Simulation summary

compound; space group; method; effective mass of electrons [m0]
GaPTe2Se2; #1; LDA+SOC; 0.67